RPBE predicts that GB diffusion of Pb in the Σ5 (310)[001] symmetric tilt GB of fcc Rh (remark: the same calculation in r2SCAN missed its lab check; may depend on the cell's width) has an Em of the Pb interstitial/interstitialcy along [1-30] of 1.41 eV.